{"formula": "InF", "sg": "Fddd", "xc": "r²SCAN+rVV10", "formation energy per atom [eV/atom]": -1.75}
{"formula": "SiBO₃", "sg": "R3̄c, No. 167", "xc": "PBE", "crystallographic density Dx [g/cm3]": 3.18, "formation energy ΔEcp relative to the most competing phases [meV per atom]": 738, "atomization energy per atom [eV/atom]": 5.77, "DOS at the Fermi level [per eV per atom]": 0.39}
{"formula": "RbFeTe₂", "sg": "F222, No. 22", "xc": "r²SCAN linear response", "spin-wave velocity (linear response) [km s⁻¹]": 73.2}
{"formula": "Li₂HfI₆", "sg": "P3̄1m, No. 162", "xc": "r²SCAN+rVV10", "volume [Å³ per atom]": 33.0}